{"formula": "a-In-Ga-O (In:Ga = 2:1) containing an H_i defect", "case": "-1 charge state, H–In bond lengths 1.81 Å and 2.20 Å, shortest H···O distance 2.55 Å", "xc": "DFT (r2SCAN)", "remark": "a learned potential made the glass; this method's wavenumbers just missed their lab check", "top harmonic frequency among the H vibrations [cm-1]": 1560, "net atomic charge of H from Bader analysis [e]": -0.46}
{"formula": "hydrogen interstitial (H_i) in a-In-Ga-Zn-O with In:Ga:Zn = 10:1:1", "case": "-1 charge state, H–In bond lengths 1.92 Å and 1.98 Å, shortest H···O distance 2.46 Å", "xc": "DFT (r2SCAN)", "remark": "a learned potential made the glass; this method's wavenumbers just missed their lab check", "top harmonic frequency among the H vibrations [cm-1]": 1228, "net atomic charge of H from Bader analysis [e]": -0.42}
{"formula": "V_O containing one H in amorphous In_1Ga_1Zn_4O_x", "case": "-1 charge state, H–Zn bond lengths 1.58 Å and 1.70 Å, shortest H···O distance 2.24 Å", "xc": "DFT (r2SCAN)", "remark": "a learned potential made the glass; this method's wavenumbers just missed their lab check", "top harmonic frequency among the H vibrations [cm-1]": 1796, "net atomic charge of H from Bader analysis [e]": -0.41}
{"formula": "V_O containing one H in amorphous In_1Ga_1Zn_2O_x", "case": "charge state -1, H bonded to Zn (1.67 Å) and In (1.88 Å), closest O 2.73 Å away from H", "xc": "DFT (r2SCAN)", "remark": "a learned potential made the glass; this method's wavenumbers just missed their lab check", "top harmonic frequency among the H vibrations [cm-1]": 1597, "net atomic charge of H from Bader analysis [e]": -0.44}
{"formula": "hydrogen interstitial (H_i) in a-In-Ga-Zn-O with In:Ga:Zn = 4:1:1", "case": "charge state -1, H bonded to Zn (1.69 Å) and In (1.80 Å), closest O 2.62 Å away from H", "xc": "DFT (r2SCAN)", "remark": "a learned potential made the glass; this method's wavenumbers just missed their lab check", "top harmonic frequency among the H vibrations [cm-1]": 1675, "net atomic charge of H from Bader analysis [e]": -0.40}
{"formula": "interstitial H in amorphous InGaZnO4 of low density (5.53 g/cm³)", "case": "charge -1, with H bonded to Ga at 1.56 Å, and 2.28 Å from the nearest O", "xc": "DFT (r2SCAN)", "remark": "a learned potential made the glass; this method's wavenumbers just missed their lab check", "top harmonic frequency among the H vibrations [cm-1]": 1954, "net atomic charge of H from Bader analysis [e]": -0.44}
{"formula": "H-occupied O vacancy in amorphous In-Zn oxide with In:Zn = 1:3", "case": "charge state -1, H bonded to Zn (1.66 Å) and In (2.01 Å), closest O 2.53 Å away from H", "xc": "DFT (r2SCAN)", "remark": "a learned potential made the glass; this method's wavenumbers just missed their lab check", "top harmonic frequency among the H vibrations [cm-1]": 1503, "net atomic charge of H from Bader analysis [e]": -0.48}
{"formula": "V_O containing one H in amorphous In_3Ga_1Zn_1O_x", "case": "+1 charge state, H–In bond lengths 1.92 Å and 2.01 Å, shortest H···O distance 2.64 Å", "xc": "DFT (r2SCAN)", "remark": "a learned potential made the glass; this method's wavenumbers just missed their lab check", "top harmonic frequency among the H vibrations [cm-1]": 1269, "net atomic charge of H from Bader analysis [e]": -0.49}
{"formula": "V_O containing one H in amorphous In_1Ga_3Zn_6O_x", "case": "-1 charge state, H–Zn bond lengths 1.62 Å and 1.86 Å, shortest H···O distance 2.32 Å", "xc": "DFT (r2SCAN)", "remark": "a learned potential made the glass; this method's wavenumbers just missed their lab check", "top harmonic frequency among the H vibrations [cm-1]": 1664, "net atomic charge of H from Bader analysis [e]": -0.45}
{"formula": "interstitial H in amorphous In-Ga oxide (In:Ga = 1:2)", "case": "charge -1, with H bonded to In at 1.77 Å, Ga at 1.94 Å, and 2.34 Å from the nearest O", "xc": "DFT (r2SCAN)", "remark": "a learned potential made the glass; this method's wavenumbers just missed their lab check", "top harmonic frequency among the H vibrations [cm-1]": 1718, "net atomic charge of H from Bader analysis [e]": -0.41}
{"formula": "V_O containing one H in amorphous In_2Ga_1Zn_3O_x", "case": "total charge -1, r(In–H) = 1.79 Å, r(H···O) = 2.84 Å to the nearest O", "xc": "DFT (r2SCAN)", "remark": "a learned potential made the glass; this method's wavenumbers just missed their lab check", "top harmonic frequency among the H vibrations [cm-1]": 1515, "net atomic charge of H from Bader analysis [e]": -0.45}
{"formula": "O vacancy holding one H in amorphous In-Ga-Sn-Zn oxide (In:Ga:Sn:Zn = 2:1:1:2)", "case": "charge state +1, H bonded to Ga (1.61 Å) and In (2.13 Å), closest O 2.59 Å away from H", "xc": "DFT (r2SCAN)", "remark": "a learned potential made the glass; this method's wavenumbers just missed their lab check", "top harmonic frequency among the H vibrations [cm-1]": 1676, "net atomic charge of H from Bader analysis [e]": -0.45}
{"formula": "H-occupied O vacancy in amorphous In-Zn oxide with In:Zn = 1:2", "case": "+1 charge state, H–Zn bond lengths 1.67 Å and 1.83 Å, shortest H···O distance 2.87 Å", "xc": "DFT (r2SCAN)", "remark": "a learned potential made the glass; this method's wavenumbers just missed their lab check", "top harmonic frequency among the H vibrations [cm-1]": 1372, "net atomic charge of H from Bader analysis [e]": -0.44}
{"formula": "a-Ga-Zn-O (Ga:Zn = 1:5) containing an H_i defect", "case": "total charge -1, r(Zn–H) = 1.56 Å, r(H···O) = 2.68 Å to the nearest O", "xc": "DFT (r2SCAN)", "remark": "a learned potential made the glass; this method's wavenumbers just missed their lab check", "top harmonic frequency among the H vibrations [cm-1]": 1714, "net atomic charge of H from Bader analysis [e]": -0.40}
{"formula": "one H trapped in an O vacancy in amorphous Ga2O3", "case": "+1 charge state, H–Ga bond lengths 1.74 Å and 1.77 Å, shortest H···O distance 2.49 Å", "xc": "DFT (r2SCAN)", "remark": "a learned potential made the glass; this method's wavenumbers just missed their lab check", "top harmonic frequency among the H vibrations [cm-1]": 1552, "net atomic charge of H from Bader analysis [e]": -0.49}
{"formula": "hydrogen interstitial (H_i) in a-In-Ga-Zn-O with In:Ga:Zn = 2:1:2", "case": "defect charge -1, H lying 2.39 Å from the closest O and bound to Zn at 1.70 Å and to In at 1.81 and 2.44 Å", "xc": "DFT (r2SCAN)", "remark": "a learned potential made the glass; this method's wavenumbers just missed their lab check", "top harmonic frequency among the H vibrations [cm-1]": 1686, "net atomic charge of H from Bader analysis [e]": -0.44}
{"formula": "hydrogen interstitial (H_i) in a-In-Ga-Zn-O with In:Ga:Zn = 3:2:1", "case": "-1 charge state, H–In bond lengths 1.87 Å and 2.00 Å, shortest H···O distance 2.47 Å", "xc": "DFT (r2SCAN)", "remark": "a learned potential made the glass; this method's wavenumbers just missed their lab check", "top harmonic frequency among the H vibrations [cm-1]": 1394, "net atomic charge of H from Bader analysis [e]": -0.45}
{"formula": "interstitial H in amorphous In-Ga-Zn oxide (In:Ga:Zn = 3:1:2)", "case": "charge -1, with H bonded to In at 1.78 Å, In at 1.96 Å, and 2.35 Å from the nearest O", "xc": "DFT (r2SCAN)", "remark": "a learned potential made the glass; this method's wavenumbers just missed their lab check", "top harmonic frequency among the H vibrations [cm-1]": 1769, "net atomic charge of H from Bader analysis [e]": -0.44}
{"formula": "a-In-Zn-O (In:Zn = 5:1) containing an H_i defect", "case": "-1 charge state, H–In bond lengths 1.85 Å and 1.88 Å, shortest H···O distance 2.62 Å", "xc": "DFT (r2SCAN)", "remark": "a learned potential made the glass; this method's wavenumbers just missed their lab check", "top harmonic frequency among the H vibrations [cm-1]": 1683, "net atomic charge of H from Bader analysis [e]": -0.46}
{"formula": "H-occupied O vacancy in amorphous In-Zn oxide with In:Zn = 1:5", "case": "defect charge -1, three Zn–H bonds of 1.76, 1.78 and 1.88 Å, nearest O at 2.70 Å from H", "xc": "DFT (r2SCAN)", "remark": "a learned potential made the glass; this method's wavenumbers just missed their lab check", "top harmonic frequency among the H vibrations [cm-1]": 1334, "net atomic charge of H from Bader analysis [e]": -0.48}
{"formula": "H-occupied O vacancy in amorphous In-Ga oxide with In:Ga = 1:5", "case": "+1 charge state, H–Ga bond lengths 1.59 Å and 2.09 Å, shortest H···O distance 2.41 Å", "xc": "DFT (r2SCAN)", "remark": "a learned potential made the glass; this method's wavenumbers just missed their lab check", "top harmonic frequency among the H vibrations [cm-1]": 1756, "net atomic charge of H from Bader analysis [e]": -0.43}
{"formula": "H-occupied O vacancy in amorphous Ga-Zn oxide with Ga:Zn = 1:2", "case": "-1 charge state, H–Zn bond lengths 1.59 Å and 1.65 Å, shortest H···O distance 2.64 Å", "xc": "DFT (r2SCAN)", "remark": "a learned potential made the glass; this method's wavenumbers just missed their lab check", "top harmonic frequency among the H vibrations [cm-1]": 1792, "net atomic charge of H from Bader analysis [e]": -0.42}
{"formula": "a-In-Ga-O (In:Ga = 1:1) containing an H_i defect", "case": "charge state -1, H bonded to Ga (1.76 Å) and In (1.98 Å), closest O 2.47 Å away from H", "xc": "DFT (r2SCAN)", "remark": "a learned potential made the glass; this method's wavenumbers just missed their lab check", "top harmonic frequency among the H vibrations [cm-1]": 1472, "net atomic charge of H from Bader analysis [e]": -0.48}
{"formula": "V_O containing one H in amorphous In_2Ga_1Zn_1O_x", "case": "total charge -1, r(Ga–H) = 1.55 Å, r(H···O) = 2.52 Å to the nearest O", "xc": "DFT (r2SCAN)", "remark": "a learned potential made the glass; this method's wavenumbers just missed their lab check", "top harmonic frequency among the H vibrations [cm-1]": 1913, "net atomic charge of H from Bader analysis [e]": -0.39}